DFT results

Crystal; Space group; System; Method; Remark; Mean defect-induced phonon scattering rate at 2 THz [ns⁻¹]; Mean defect-induced phonon scattering rate at 3 THz [ns⁻¹]; Mean defect-induced phonon scattering rate at 4 THz [ns⁻¹]; Mean defect-induced phonon scattering rate at 6 THz [ns⁻¹]; Mean defect-induced phonon scattering rate at 8 THz [ns⁻¹]; Mean defect-induced phonon scattering rate at 12 THz [ns⁻¹]
3C-SiC; F-43m; Nb on C's site, charge +1, Nb relaxed off the site, no free-carrier scattering, 1e20 defects/cm³; PBEsol (partly with r2SCAN force constants) + T-matrix and Boltzmann transport; "the same calculation in r2SCAN missed its lab check on dopants that give free carriers; the defect's scattering is probably a little low; from a small supercell, whose images affect the defect strongly"; 1.8; 33; 480; 120; 200; 170